First-principles data

1. rock salt strontium monosulfide (No. 225), V_Sr, defect formation energy minimized over growth conditions: r2SCAN+rVV10 with HSE06 band edges defect formation energy of the -2 charge state for E_F at the valence band edge 4.97 eV
2. Ag2GeTe2Se (Cmc21), (110) surface, ending in GeTeSe over Ag, from the bulk band edges: HSE06 ionisation energy 5.5 eV